First-principles data

formula  symmetry  system  functional  remark  result
monoclinic hafnia  P2_1/c  Sn at the Hf position, charge +1, spin 1/2, about C1 symmetry, nucleus: O with 1 Sn at 2.03 Å and 2 Hf at 2.05 to 2.15 Å, 2.73 Å from the atom with the most spin  DFT-HSE06  -  Np↑ − Np↓ in the atom's PAW sphere 0.021 electrons
a-InGaZnO (In:Ga:Zn = 4:1:1)  -  O atom (bonded to 2 In and 1 Ga at 1.86 to 2.13 Å), quenched sample no. 1, free of defects  DFT-r2SCAN  such values missed their lab check; a learned potential made the glass  C_Q (e²qQ/h) of ¹⁷O 3.37 MHz; quadrupole asymmetry parameter η 0.10
gas-phase reaction AlMe2(CH2Ph) → AlMe2 + CH2Ph  -  -  r²SCAN-D4//PBE0-D3(BJ)  not checked against measurements  bond dissociation enthalpy at 298 K 268.9 kJ/mol
otherwise clean silicon (001) surface with (2×1) terraces separated by rebonded SB steps  -  reaction Br* + H* → HBr(g) (recombinative desorption) at two neighbouring rebonded atoms at a step's foot (Si-Br and Si-H), 4.73 nm² surface cell  r²SCAN+rVV10  this method missed its lab check on barriers; a structure isn't fully relaxed; no saddle was found; other bonds change too; the steps were kept buckled, though a level form with spins is lower in some methods  E_act 3.20 eV
gallium(III) nitride  -  As at the N position, defect conc. 1E20/cm³, charge 0  PBEsol (partly with r²SCAN force constants) + T-matrix and Boltzmann transport  the same calculation in r2SCAN missed its lab check  avg. phonon-defect scattering rate (ΔM only, f = 1 THz) 0.038 ns⁻¹; avg. phonon-defect scattering rate (ΔM only, f = 1.5 THz) 0.21 ns⁻¹; avg. phonon-defect scattering rate (ΔM only, f = 2 THz) 0.72 ns⁻¹; avg. phonon-defect scattering rate (ΔM only, f = 3 THz) 5.4 ns⁻¹; avg. phonon-defect scattering rate (ΔM only, f = 4 THz) 27 ns⁻¹; avg. phonon-defect scattering rate (ΔM only, f = 6 THz) 11 ns⁻¹
interstitial N in a TaN(001)/a-HfO2/TaN(001) stack with an excess of 4.8 O per nm²  -  d = 1.6 Å from the electrode's outermost plane, interface 1, 8.0×10¹³ cm^-2  DFT-PBEsol  one site in one model; not checked against measurements  E_f(EF,electrode) relative to molecular N2 0.45 eV
splitting of a free SnCl3(NC4H8) molecule into neutral SnCl2(NC4H8) and Cl fragments  -  ligand: pyrrolidino  PBE0-D3(BJ)//ωB97X-D3(BJ)  not checked against measurements  bond strength (BDE, 0 K) 3.07 eV
Si–C bond cleavage by aqueous F⁻ in the low-k organosilicate cluster model Si(CH3)2(OH)-CH3  -  microsolvated by 3 additional H2O, c(etchant) = 1 mol/L, direct path without an adduct  r²SCAN-D4/SMD//B3LYP-D4  this method missed its lab check  Gibbs free energy of activation ΔG‡ at 25 °C for the greatest climb from the reactants or any previously reached minimum 162.7 kJ/mol; base-10 logarithm of the per-bond Eyring rate in s⁻¹ at 25 °C and an etchant concentration of 1 mol L⁻¹ -15.7